At the ωB97X-D3(BJ) level, vapor-phase SiF$_2$ insertion into a bond of HfF$_4$ producing Hf(SiF$_3$)F$_3$ shows a relative entropy ΔS of the singlet TS in step 2 of 2 at 298 K and 1 bar (separated reactants as zero) of -135.6 J/(mol K) and a zero-point vibrational energy (ZPVE) of the transition state relative to the separated reactants for singlet step 2 of 2 of 2.2 kJ mol⁻¹. According to DD-RSH-CAM, interstitial Pd in HfZrO4 (space group P-1) (an ordered alloy) has a shortest Pd–O separation, defect charge -3 of 2.16 Å. At the r²SCAN+rVV10//rev-vdW-DF2 level, the reaction Ru(C6H6)(chd)* → Ru(chd)* + C6H6* on Ru(0001) precovered with 7.5 CO per nm² (1.59 nm² cell, chd: 1,3-cyclohexadiene) (remark: the same calculation in rev-vdW-DF2 missed its lab check on clean surfaces' barriers; the path may rise further; only an estimate, as no saddle converged) shows an activation energy (E$_a$) relative to the adsorbed reactant state of 0.87 eV. According to r²SCAN, tantalum incorporated on the germanium sublattice in tetragonal GeO$_2$ (spin-polarized, total moment 0 μB at charge state +1 and 1 μB at charge state 0) (remark: one charge would lose its carrier to a band; such values missed their lab check) has a Franck–Condon relaxation energy in charge state +1 after a vertical transition from charge state 0 of 0.72 eV, a dimensionless Huang–Rhys coupling constant S for the defect relaxing in charge state +1 from its charge 0 geometry of 10, an effective harmonic phonon energy of the q = +1 potential energy curve in the +1/0 configuration coordinate diagram of 60 meV, an effective harmonic phonon energy of the q = 0 potential energy curve in the +1/0 configuration coordinate diagram of 57 meV and a luminescence band width at 0 K for capture of a hole by the defect with charge 0 of 0.55 eV. At the ωB97M-V//ωB97X-D3(BJ) level, the reactant complex of the gas-phase oxidative addition Cu(acac) + SiH2Cl2 → CuH(SiHCl2)(acac) (singlet; acac: acetylacetonate) (remark: not checked against measurements) shows an enthalpy relative to the separated reactants at 298 K of -67.1 kJ mol⁻¹. According to r²SCAN-D4/SMD//B3LYP-D4, H$_2$O$_2$ cleavage of the Al-N bond in AlF$_2$(H$_2$O)-NHAl(OH)$_2$(H$_2$O), a cluster model of AlN, in aqueous solution, with the O-O bond of H$_2$O$_2$ left intact (plus 3 explicit H2O, etchant conc. 1 M, route beginning with attachment of the incoming group to the metal) (remark: this method missed its lab check; the metal has fewer neighbors than in many solids, so may react far more easily than its film; the metal may hold too few waters; ωB97M-V's barriers on metals are below measured ones; forms with a further bridge, which can be much lower, were left out) has an activation free energy at 25 °C (largest rise from the reactants or any earlier minimum) of 58.8 kJ mol⁻¹ and a common logarithm of the transition-state theory (TST) rate per bond per second in 1 molar etchant at 25 °C of 2.5. According to HSE06 + one-dimensional multiphonon theory, vanadium incorporated on the gallium sublattice in zinc blende GaSb (space group F$\bar{4}$3m) (spin-polarized, total moment 2 μB at charge state 0 and 3 μB at charge state -1) (remark: from an extrapolated curve; such values missed their lab check badly, and real capture can be far faster) has a direct MPE electron capture cross section at 300 K (initial charge 0) of 5e-16 cm², a direct MPE electron capture cross section at 150 K (initial charge 0) of 3.1e-16 cm², a direct MPE electron capture cross section at 450 K (initial charge 0) of 5.1e-16 cm², an electron trapping coefficient at 300 K via direct multiphonon emission, trap charge state 0 prior to capture of 3.1e-08 cm³/s and a local Arrhenius activation energy of the electron-capture cross-section σ$_n$ at about 300 K, trap charge 0 before capture of 0.01 eV. At the r²SCAN with a full core hole level, an O atom (of a hydroxyl; neighbours Ga at 1.93 Å (which has 5 O), Ga at 1.94 Å (4 O); H at 0.970 Å; 0.97 Å from the defect) at interstitial H (charge +1; as a hydroxyl; nearest metals Ga at 2.5 Å, Ga at 2.5 Å, Zn at 2.9 Å, In at 3.0 Å and In at 3.9 Å) in a-InGaZnO (In:Ga:Zn = 1:2:1) (1 eV smearing, energy calibration from the experimental ZnO peak position) (remark: such values missed their lab check; a learned potential made the glass) shows an O K-edge onset energy (σ = 0.25 Mb) of 534.10 eV, a centroid energy of the O K-edge absorption spectrum between 528 and 548 eV of 539.32 eV, an O K-edge XANES peak energy (peak 1 of 2) of 536.2 eV and an O K-edge absorption peak energy (2nd of 2 peaks) of 538.9 eV.